First-principles data

Crystal  Symmetry  Method  Remark  Energy of mixing from Cu3NiTe4 and Cu3NiSe4 in the P-43m structure [meV/atom]
rhombohedral Cu₃NiSeTe₃  R3m  LDA  doubtful: it includes the strain energy of another functional's geometry  -7.261